Crystal, Case, Theory, Remark, "Lowest unoccupied level of the slab (after the step, with any gaseous product gone, relative to vacuum) [eV]"
"Si(110), with one H on each top Si atom", "etch step (*Si)(*SiH)2Si• + COF2(g) → (*Si)(*SiH)2SiF + COF(g) (the dangling bond taking F from COF2), 1.25 nm² cell", r2SCAN+rVV10, "its k-points omit Γ, so the gap may be too wide", -3.37